Simulation summary

compound & case & theory & remark & impurity segregation energy at its preferred segregation site, relative to its preferred site in bulk ruthenium (negative if bound) [eV] \\
\hline
P at the (112̄3)[11̄00] symmetric tilt boundary in hexagonal close-packed Ru & 1.21 solute atoms/nm² & RPBE & the same calculation in r2SCAN missed its lab check & -1.61 \\